Simulation summary

At the HSE06@PBE level, the ordered Hf0.5Zr0.5O2 (010) surface [P21/m, No. 11] (3.6 Å thick film) shows an electron affinity χ of 1.84 eV.
According to DFT (PBE), a 2D sheet of Cl2 Hf4 P2 S3 Se1 (remark: doubtful) has an electron affinity χ of 5.12 eV.
According to DFT (PBE), a 2D sheet of ordered W0.5Mo0.5S2 [Cm, No. 8] (N = 2 layers) (remark: doubtful) has an electron affinity χ of 4.17 eV.
Experimentally, ZrO2 (phase not stated) has an electron affinity of 2.07 eV. According to rSCAN, the anatase-type zirconium oxide (110) surface (7.1 Å thick film) has an electron affinity χ of 2.41 eV.
At the WC level, the (100) surface of BaH2 [Pnma] (6.6 Å film) shows an electron affinity χ of 2.12 eV.
At the HSE06@PBE level, a 2D sheet of Ag1 I4 In1 [P2/m, No. 10] (N = 3 layers) shows an electron affinity χ of 4.88 eV.
At the DFT (PBE) level, the Al1 As2 In2 P1 (010) surface [Cm, No. 8] (8.4 Å thick film) shows an electron affinity χ of 3.94 eV.
At the WC level, a 2D sheet of ordered GaTe0.125Se0.375S0.5 (remark: doubtful) shows an electron affinity χ of 3.76 eV.